Calculated properties

Formula	Symmetry	Functional	Calculated offset of the absorption onset above the band gap [eV]	Direct absorption onset at α = 10 μm⁻¹ [eV]	α_dir(589 nm) [per μm]	Photovoltaic efficiency limit of a 0.5 μm film from direct optical transitions [%]
MgCo5P8O28	P-1	r2SCAN+U shifted to the HSE06 gap	0.01	0.39	7.2	6.3
MoW2Se6	P-6m2	r2SCAN+rVV10 shifted to the HSE06 gap	0.38	2.04	13	21.2